Calculated properties

gaseous SnOCl, name: chlorooxotin
functional: G0W0@ωB97X-D3(BJ)//ωB97X-D3(BJ)
remark: not checked against measurements
binding energy of occupied level 7, counted from the highest, with levels of like energy grouped: 12.1 eV
binding energy of occupied level 8, counted from the highest, with levels of like energy grouped: 12.5 eV
binding energy of occupied level 9, counted from the highest, with levels of like energy grouped: 12.6 eV
binding energy of occupied level 10, counted from the highest, with levels of like energy grouped: 13.0 eV
binding energy of occupied level 11, counted from the highest, with levels of like energy grouped: 14.2 eV
binding energy of occupied level 12, counted from the highest, with levels of like energy grouped: 15.9 eV

CH₄ on Al/Ir-terminated IrAl(110) in the presence of preadsorbed CH₃ (7.8 × 10¹⁴ cm⁻²), simulation cell of 1.02 nm² in the surface plane
functional: r2SCAN+rVV10//rev-vdW-DF2
remark: the same calculation in rev-vdW-DF2 missed its lab check on clean surfaces
adsorption energy, with more negative values meaning stronger binding: -0.12 eV
ΔE_ads relative to the clean surface (positive = weaker adsorption): 0.02 eV

4H-silicon carbide, As substitutional on Si adjacent to a Ti substitutional on Si, 4H polytype, charge 0, spin 1/2, on the hexagonal site of Si and the quasi-cubic site of Si, about Cs symmetry, nucleus: C with 2 Si at 1.86 Å, 1 As at 1.89 Å and 1 Ti at 2.13 Å, 2.13 Å from the atom with the most spin
functional: PBEsol on HSE06 geometries
A_iso(¹³C): -6.72 MHz
¹³C anisotropic hyperfine parameter b (A∥ = a + 2b): 0.87 MHz
net spin within the atom's Voronoi cell: 0.025 electrons

OsAl (space group Pm-3m), Ir migration by the vacancy mechanism, on Os's site, paired with a vacancy of Os, rich limits set by the pure elements or spontaneous vacancies, ignoring other compounds
functional: RPBE on r2SCAN geometries
remark: the same calculation in r2SCAN missed its lab check; an upper bound; diffusion in real samples may be far faster
activation energy for diffusion including vacancy formation in the osmium-rich limit: 4.01 eV
activation energy for diffusion including vacancy formation in the aluminum-rich limit: 3.28 eV

bare Co(0001), surface Co atom (bonded to 9 Co, and to Cl of the adsorbate; 0.1 Å above the adsorbate-free surface's top heavy atom; one of 3 alike) beside adsorbed atomic Cl, coverage 1.19 per nm²
functional: r2SCAN+rVV10
smallest bond length d(Co–Co): 2.43 Å
d_max(Co–Co): 2.55 Å
bond length between surface Co and adsorbate Cl: 2.33 Å

m-zirconium dioxide, Ti substitutional on Zr adjacent to interstitial O, charge -1, spin 1/2, about C1 symmetry, nucleus: Ti with 7 O at 1.84 to 2.61 Å, part of the defect, 3.64 Å from the atom with the most spin
functional: PBEsol on HSE06 geometries
remark: not checked against measurements; this charge is never the stable one; the sign means little, as η is near 1
⁴⁷Ti quadrupolar coupling constant: -24.1 MHz

o-Hf₀.₅Zr₀.₅O₂(100)/a-SiO₂ heterostructure, O atom (bonded to 2 Si at 1.62 to 1.64 Å with an angle of 114°; 2.5 Å from the defect's centre; 4.4 Å into the amorphous SiO2 from the interface) at an O vacancy (charge 0; 5.7 Å into the amorphous SiO2 from the interface) in a stack
functional: PBEsol ΔSCF on HSE06 geometries
remark: atoms' shifts narrowly missed their lab check; one small model of the interface; the alloy is an ordered stand-in; includes this model's interface dipole
O 1s core-level shift from the average line within undefected orthorhombic-phase Hf₀.₅Zr₀.₅O₂: 1.30 eV
ΔEIS(O 1s) relative to the mean line in defect-free o-Hf₀.₅Zr₀.₅O₂: -0.15 eV
O 1s core-level shift due to final-state effects, taking as reference the mean line inside the defect-free orthorhombic Hf₀.₅Zr₀.₅O₂ film: 1.45 eV

ZnS (space group F-43m), Cl on S's site at the S core of the 30° Shockley partial, Burgers vector 1/6⟨112⟩, line along ⟨110⟩, glide plane (111), core structure: glide set, unreconstructed, one defect per 15.2 Å of line
functional: DFT-r2SCAN
remark: this method missed its lab check in Si; includes the potential of a charged line, which depends on the cell
segregation energy to the dislocation for charge state +1, sign chosen so that positive means attraction: 1.40 eV

the reaction CH2CCH* + O* → CHCCH* + OH* on Ir(100)
functional: r2SCAN+rVV10//rev-vdW-DF2
remark: the same calculation in rev-vdW-DF2 missed its lab check
activation energy relative to the separately adsorbed reactants: 0.98 eV

zinc selenide, Fe substitutional on Zn, most stable configuration of each charge state
functional: DFT-HSE06
remark: not checked against measurements
relaxation volume for q = +1, EF at the VBM: 3.6 Å^3
trace of the relaxation volume tensor for q = +1, EF at the CBM: 15.2 Å^3
slope of defect formation energy vs. (001) biaxial tensile strain, charge state +1, Fermi level at VBM: -12 meV/%
∂E_form/∂ε for [110] uniaxial loading with free lateral relaxation, tensile strain positive, charge +1, Fermi energy at the VBM: -6 meV/%

palladium silicide (space group P6̄2m), migration of the Cl interstitial, via Cl–Pd kick-out, lowest-diffusivity direction, almost isotropic
functional: PBEsol + harmonic transition-state theory on rescaled r2SCAN geometries and vibrations
remark: not checked against measurements; the whole cell distorts at a saddle, so it may depend much on the cell's size; the small cell strains the saddle, raising its energy; the barrier within one plane is at rougher settings; one hop wasn't confirmed by a DFT saddle, so a barrier may be higher; a lower path may have been missed
log₁₀ D (D in m²/s) at 100 °C: -37.4
log₁₀ D (D in m²/s) at 400 °C: -23.7
log₁₀ D (D in m²/s) at 800 °C: -17.3
diffusion Ea (local Arrhenius slope, 400 °C): 2.28 eV
common logarithm of the diffusion frequency factor D₀ in m²/s at 400 °C: -6.6

reaction Rh(C2H4)2(Cp)* → Rh(C2H4)2* + (Cp)* on Rh(100)
functional: r2SCAN+rVV10//rev-vdW-DF2
remark: the same calculation in rev-vdW-DF2 missed its lab check; an adsorbate's ring lies on the surface, and has nearly left its metal; the barrier may be too low, as DFT didn't follow the whole path
intrinsic activation energy of the surface step, from the adsorbed reactant: 0.25 eV